{"formula": "NdN (neodymium nitride)", "sg": "P63mc", "xc": "r2SCAN, an upper bound", "polar well depth [meV/atom]": 3.7, "barrier height ΔE for switching the polarization from +P to −P [meV/atom]": 3.7}